DFT results

rev-vdW-DF2//r2SCAN+rVV10 run on PH3 adsorbed on bare monoclinic HfO2(001), coverage 0.95 per nm², intact (remark: not checked against measurements; the surface is metastable, as it has a lower form) finished: binding energy to the surface (negative if bound) = -0.82 eV
r2SCAN+rVV10 run on HNEt2 adsorbed on Si(100)-(2×1), with one Cl on each dimer atom, associative (non-dissociative) adsorption at 0.85 nm⁻² (remark: not checked against measurements) finished: binding energy to the surface (negative if bound) = -0.36 eV
r2SCAN+rVV10 run on benzene adsorbed on amorphous SiO2 with 4.1 OH per nm², associative (non-dissociative) adsorption at 0.69 nm⁻² (remark: this method missed its lab check; one small patch, and a learned potential made the glass; the surface is metastable, as it has a lower form) finished: binding energy to the surface (negative if bound) = -0.66 eV
r2SCAN+rVV10//rev-vdW-DF2 run on H2 adsorbed on Ru(0001) precovered with 1.3 dmbd per nm², 1.59 nm² cell, dmbd: 2,3-dimethylbutadiene (remark: the same calculation in rev-vdW-DF2 missed its lab check on clean surfaces) finished: ΔE_ads (negative for stable adsorption) = -0.63 eV
rev-vdW-DF2 run on SiH4 on acac-precovered Ir(111) (3.1 acac/nm²), 1.61 nm² cell, acac: acetylacetonate (remark: this method missed its lab check on clean surfaces; a pose with a barely broken bond is lower; an adsorbed state may be short-lived; it may split as it lands; the layer has a lower arrangement that the search missed; the search may have missed a lower arrangement of the layer) finished: ΔE_ads (negative for stable adsorption) = -0.21 eV
r2SCAN+rVV10 run on GeCl2 adsorbate on a hydroxylated α-Al2O3(0001) surface with a bridging OH coverage of 15.3 per nm², associative (non-dissociative) adsorption at 0.73 nm⁻² (remark: not checked against measurements) finished: binding energy to the surface (negative if bound) = -1.56 eV
RPBE-D3//r2SCAN+rVV10 run on SiMe3(NMe2) adsorbed on bare wurtzite ZnO(10-10), associative (non-dissociative) adsorption at 0.75 nm⁻² (remark: not checked against measurements) finished: binding energy to the surface (negative if bound) = -1.64 eV
RPBE//rev-vdW-DF2 run on CH3OH on Br-precovered Mo(110) (5.3 Br/nm²), 1.12 nm² surface supercell (remark: the same calculation in rev-vdW-DF2 missed its lab check on clean surfaces; the layer rearranges into a higher form than its reference, and a lower one may exist) finished: ΔE_ads (negative for stable adsorption) = 0.04 eV, change in adsorbate binding energy from the clean surface (positive = weakened, negative = strengthened) = 0.31 eV
RPBE run on N2H4 adsorbed on TiN(111), with a full layer of O in the places of the next N, coverage 1.08 per nm², intact (remark: not checked against measurements; the slab relaxes otherwise than in r2SCAN+rVV10; an idealized termination) finished: binding energy to the surface (negative if bound) = -0.53 eV
ωB97M-V//r2SCAN+rVV10 run on O3/m-ZrO2(-111) (clean surface), associative (non-dissociative) adsorption at 0.75 nm⁻² finished: binding energy to the surface (negative if bound) = -1.41 eV
RPBE-D3//r2SCAN+rVV10 run on pyridine adsorbed on a free monolayer of MoS2, with one top S in 16 missing, associative (non-dissociative) adsorption at 0.72 nm⁻² (remark: not checked against measurements) finished: binding energy to the surface (negative if bound) = -0.50 eV